First-principles data

r2SCAN meta-GGA gives YCuAl₃ (Pnma) an absorption of a small sphere in water (400 to 700 nm) of 10 μm²/μm³ and an absorption of a small sphere in water (700 to 1350 nm) of 3.9 μm²/μm³.